Ag3Pt (#221); vdW-DF-cx; calculated band gap 0.00 eV
GeH3Cl (chlorogermane) (#36), (001)-plane biaxial strain: +2%; HLE17; mean electron effective mass 0.78 m_e
CsK2MnSe4 (#121), 120° spin spiral; B1WC; largest spin moment on one atom 2.445 μB; energy relative to the parallel start -9.031 meV per Mn atom
Mo2IrPt5 (Amm2); r2SCAN meta-GGA; volume 15.2 Å³/atom